Calculated properties

Calculations on Ir(111) bonded to CaWO4(001) with r²SCAN+rVV10 with HSE06 band edges yield an n-type barrier height of 1.66 eV.
Calculations on hexagonal AlN(0001)A contacted by hexagonal HfB2(0001) with r²SCAN+rVV10 with HSE06 band edges (remark: this method failed a lab check: a barrier's change between two metals on one substrate) yield an n-type barrier height of 2.70 eV and a p-type barrier height of 2.95 eV.
Calculations on cubic NbC(100)/cubic BAs(100) with r²SCAN+rVV10 yield a minimum atom–atom distance between film and substrate of 1.43 angstrom and an interfacial dipole energy of -1.13 eV.
With r²SCAN+rVV10 with HSE06 band edges, we obtain for Rh(001) bonded to Sc2Si2O7(111) an n-type barrier height of 2.68 eV.
Calculations on WC-type ruthenium monoboride with DFT (r2SCAN) yield a D_calc of 9.24 g/cm3, a decomposition energy ΔEd (compound minus competing phases) of -58 meV/atom, a cohesive energy of the solid of 6.60 eV per atom and a density of states at the Fermi level of 0.25 per eV per atom.
With r²SCAN+rVV10, we obtain for fluorite CaF2(110)/orthorhombic InPO4(001) a minimum atom–atom distance between film and substrate of 2.07 angstrom and an interfacial dipole energy of -1.64 eV.
With DFT (r2SCAN), we obtain for Co3Ni5(012) surface (P2/m) a surface energy per unit area of 2.22 J m⁻².
With r²SCAN+rVV10, we obtain for cubic RbBr(100)/cubic Rb2PtCl6(110), lattice match 3 an interface separation energy of 0.131 J m⁻², a minimum atom–atom distance between film and substrate of 3.23 angstrom and an interfacial dipole energy of -0.319 eV.
With DFT (r2SCAN), we obtain for D03 TaW3 a bulk modulus of 292 GPa.
With r²SCAN+rVV10 with HSE06 band edges, we obtain for the TiO2(110) (P4_2/mnm)/cubic CuI(110) interface a hole barrier from the film into the substrate of -2.34 eV and an electron barrier from the substrate into the film of -1.52 eV.
Calculations on the cubic Na2Se(111)/rhombohedral NiBr2(0001) interface with r²SCAN+rVV10 with HSE06 band edges yield a hole barrier from the film into the substrate of 1.87 eV and an electron barrier from the substrate into the film of 1.54 eV.
With DFT (r2SCAN), we obtain for Ta2Co (I4/mcm) a magnetic moment per atom of 0.00 Bohr magnetons per atom.
With r²SCAN+rVV10, we obtain for NaCl-type neptunium monotelluride a maximum local magnetic moment of 3.96 μ_B, a saturation magnetisation μ_0M_s of 0.00 T, an absolute spin polarisation at the Fermi level of 0.00 % and an energy of the lowest non-ferromagnetic order relative to the ferromagnetic state of -325 meV per magnetic atom.
Calculations on HoMgPt (P-62m) with DFT (r2SCAN) yield an elastic shear modulus of 27 GPa and a tensile modulus of 74 GPa.
Calculations on HfO2(010) (Pbca)/trigonal SiO2(10-10) with r²SCAN+rVV10 yield a minimum atom–atom distance between film and substrate of 1.64 angstrom.
With DFT (r2SCAN), we obtain for CaHfO3 (R-3) an electronic dielectric permittivity εel (r2SCAN meta-GGA) of 3.69.
With r²SCAN+rVV10 with HSE06 band edges, we obtain for the fluorite CaF2(110)/cubic SrTiO3(110) interface a hole barrier from the film into the substrate of -3.03 eV and an electron barrier from the substrate into the film of 3.12 eV.
Calculations on trigonal SrSb2O6(10-11) contacted by hexagonal Ta5N6(10-12) with r²SCAN+rVV10 with HSE06 band edges (remark: this method failed a lab check: a barrier's change between two metals on one substrate) yield an n-type barrier height of 0.297 eV and a p-type barrier height of 4.56 eV.
With r²SCAN+rVV10, we obtain for hexagonal Mg(10-10)/cubic TaC(100) an interface separation energy of 1.65 J m⁻², a minimum atom–atom distance between film and substrate of 2.18 angstrom and a Φ(film) − Φ(substrate) of -0.0230 eV.
With r²SCAN+rVV10, we obtain for Os(0001) bonded to N-ended Ta2N(−12−11) a work of interfacial separation per unit area of 4.36 J m⁻², a work of adhesion Wad (at most 2γ_metal) of 4.36 J m⁻², a contact angle (CA) of 78.7 deg and an interlayer distance at the interface of 1.57 angstrom.
With DFT (r2SCAN), we obtain for Y3CuGeS7 (P6_3) a D_calc of 4.24 g/cm3, a decomposition energy ΔEd (compound minus competing phases) of -16 meV/atom and a cohesive energy of the solid of 5.08 eV per atom. In the lab, it shows a density of 4.314 g/cm³ (hexagonal, calculated from lattice parameters, X-ray diffraction).
With r²SCAN+rVV10, we obtain for Im-3m W(100) on P41212 Ti5Si4(001) an interface separation energy of 5.30 J m⁻², a minimum atom–atom distance between film and substrate of 2.46 angstrom and a Φ(film) − Φ(substrate) of 0.402 eV.
Calculations on Fm-3m ScSb(100) on P63/mmc InGaO3(11-20) with r²SCAN+rVV10 yield a minimum atom–atom distance between film and substrate of 2.08 angstrom and an interfacial dipole energy of 0.567 eV.
Calculations on Ti6SnN3 (Cmc2_1) with DFT (r2SCAN) yield a bulk modulus of 180 GPa.
With DFT (PBEsol), we obtain for Ti3P(130) surface (Cmcm) a surface energy per unit area of 2.08 J m⁻².
Calculations on Ca2Sb2O7 (Imma) with DFT (r2SCAN) yield a D_calc of 5.17 g/cm3, a decomposition energy ΔEd (compound minus competing phases) of -81 meV/atom and a cohesive energy of the solid of 5.01 eV per atom.
Calculations on cubic NaCl(110)/tetragonal Si3Ge(112) [diamond structure (110)], lattice match 2 with r²SCAN+rVV10 yield an interface separation energy of 0.678 J m⁻², a minimum atom–atom distance between film and substrate of 2.46 angstrom and an interfacial dipole energy of -1.90 eV.
With r²SCAN+rVV10 with HSE06 band edges, we obtain for hexagonal AlN(10-10) contacted by hexagonal VP(10-10) (remark: this method failed a lab check: a barrier's change between two metals on one substrate) an n-type barrier height of 2.60 eV and a p-type barrier height of 3.04 eV.
Calculations on fcc Au(110)/cubic Y2Ti2O7(110) with r²SCAN+rVV10 yield a minimum atom–atom distance between film and substrate of 2.27 angstrom and an interfacial dipole energy of 1.04 eV.
Calculations on Pm-3m ScF3(110) on I-4 BAsO4(100) with r²SCAN+rVV10 yield an interface separation energy of 0.879 J m⁻², a minimum atom–atom distance between film and substrate of 1.41 angstrom and an interfacial dipole energy of 0.982 eV.
Calculations on zinc-blende ZnS (F-43m) with DFT (r2SCAN) yield an elastic shear modulus of 36 GPa and a tensile modulus of 93 GPa. In experiments on ZnS (F-43m), the shear modulus is 33 GPa (cubic, polycrystal, 293 K, isotropic average from single-crystal data) and the Young's modulus is 74 GPa (polycrystal, CVD, treated at high temperature and pressure).
With r²SCAN+rVV10, we obtain for Fm-3m SrO(100) on Fm-3m Rb2TeCl6(111), fit 2 an interface separation energy of 0.345 J m⁻², a minimum atom–atom distance between film and substrate of 3.04 angstrom and an interfacial dipole energy of -0.145 eV.